Simulation summary

Crystal, Space group, System, Functional, Remark, Result
FrKNaSb, "P-3m1, trigonal", keeping the FrRbNaSb lattice, PET-MAD-S 1.6+D3(BJ) (machine-learned potential), -, elastic constant C44 9.67 GPa; Poisson's ratio (Hill average) 0.149; longitudinal speed of sound in a polycrystal 2.360 km/s; transverse speed of sound in a polycrystal 1.515 km/s; elastic Debye temperature 141.3 K
Ni3Rh5, "P4/mmm, tetragonal", -, PBEsol+DMFT, -, largest lasting moment of a d shell in the paramagnet 0.206 μB; largest instantaneous moment of a d shell 1.301 μB; mass enhancement of the quasiparticles 1.458
Al3Ga5S3Se5, "P3m1, trigonal", at a pressure of 6 GPa, r²SCAN+D3(BJ), -, volume 20.7 Å³/atom
As2NaO7Sc, "C2, monoclinic", -, HSE, -, calculated band gap 5.81 eV
AgCoIn2Ni2, "Amm2, orthorhombic", -, r²SCAN, -, net moment 0.44 μB/atom
NbGe2, I4/mmm, +1.5% biaxial strain in the (001) plane, vdW-DF2, -, volume 18.7 Å³/atom
Nb2Ru3, I4/mmm, -, r²SCAN, -, lattice constant a 3.179 Å; lattice constant c 15.48 Å; density 10.38 g/cm³; mean distance to the nearest neighbour 2.628 Å
Co2Mg3Y4, "P2/m, monoclinic", "+1.5% uniaxial deformation along [100], cell otherwise fixed", SevenNet-0 (machine-learned potential), -, "energy relative to the unstrained cell 1.191 meV/atom; uniaxial stress, positive in tension 1.034 GPa"
CrI4Li2, "C2/m, monoclinic", -, GGA-PBEsol, -, net moment 0.00 μB/atom
AgCu5, "R32, rhombohedral", -, r²SCAN+rVV10, -, energy of formation 0.09 eV/atom
Si4Ti3Zr2, "P21/c, monoclinic", -, PET-OMAD-S (machine-learned potential), -, shear modulus (Hill average) 96.41 GPa; Young's modulus (Hill average) 234.2 GPa; Poisson's ratio (Hill average) 0.215; longitudinal speed of sound in a polycrystal 7.215 km/s; transverse speed of sound in a polycrystal 4.349 km/s; elastic Debye temperature 569.7 K
AsHgSb, "P3m1, trigonal", -, MS0, -, density of states within about 0.2 eV of the Fermi level 0.318 states/eV per atom; mean Fermi velocity 9.147 10⁵ m/s
PdPt7, "Fm-3m, cubic", at a pressure of 3 GPa, GGA-PBEsol, -, density of states within about 0.2 eV of the Fermi level 1.792 states/eV per atom
AlCFeNi2, "P4/mmm, tetragonal", -, PBEsol+SOC, -, "density of states within about 0.2 eV of the Fermi level 0.514 states/eV per atom; largest spin moment on one atom 1.118 μB; largest orbital moment on one atom, in size 0.041 μB"
N (nitrogen), "P63/mmc, hexagonal", -, DFT-LDA, -, volume 17.6 Å³/atom
LaCmBr3Cl3, "P-6, hexagonal", -3% [11-20] uniaxial strain, r²SCAN50, -, calculated band gap 7.75 eV
NiV3, "Pm-3n, cubic", keeping the V3Ir lattice, rVV10, doubtful, net moment 0.00 μB/atom
Ag3Al, "Pm-3m, cubic", -, TM, -, energy of formation -0.04 eV/atom
Ba2CuO3, "Immm, orthorhombic", +2.4% [010] uniaxial strain, r²SCAN, -, longest distance from Cu to its first shell of neighbours 2.107 Å; mean transverse strain -0.641 %
Sr6In2O, Fm-3m, -, TM, -, energy of formation -0.80 eV/atom
h-boron nitride, -, "-3.6% uniaxial deformation along [1-100], cell otherwise fixed", GFN1-xTB (tight binding), doubtful, hole mass (harmonic mean over directions) 1.209 m_e
As4Ga4HgS, "R3m, rhombohedral", -, GGA-PBEsol, -, calculated smallest direct gap 0.220 eV
RuSiZr, "P-62m, hexagonal", +4.5% [11-20] uniaxial strain, LAK, -, density of states within about 0.2 eV of the Fermi level 0.456 states/eV per atom
CsO2Tm, "R-3m, rhombohedral", -, r²SCAN, -, volume 18.1 Å³/atom
MgMn2SSe2, Imm2, -, r²SCAN, not the ground state, shear modulus (Hill average) 16.53 GPa; Young's modulus (Hill average) 45.17 GPa; largest spin moment on one atom 4.519 μB; Poisson's ratio (Hill average) 0.366; longitudinal speed of sound in a polycrystal 4.645 km/s; transverse speed of sound in a polycrystal 2.134 km/s
Fe2Pd2Pt3, "C2/m, monoclinic", -, EAM (force field), -, bulk modulus 239 GPa
Nb3Pd2Ti3, "R32, rhombohedral", -, PET-OMat-S (machine-learned potential), without LO-TO splitting, top optical phonon 288 cm-1
TiRe3S4Se4, P3m1, -, MACE-MPA-0 (machine-learned potential), doubtful: it includes the strain energy of another functional's geometry, energy of formation -0.41 eV/atom
Ce2Cu2O2STe, "Imma, orthorhombic", -, r²SCAN, -, energy of formation -2.11 eV/atom
Br6SbTl3, "Fm-3m, cubic", -, PET-OMat-S (machine-learned potential), -, volume 41.4 Å³/atom
Na2ScBiSe2S2, P2/m, -, DFT-LDA, doubtful: it includes the strain energy of another functional's geometry, energy of formation -1.34 eV/atom
Ga2GeTe4, "I-4m2, tetragonal", -, DFT-LDA, -, density of states within about 0.2 eV of the Fermi level 0.639 states/eV per atom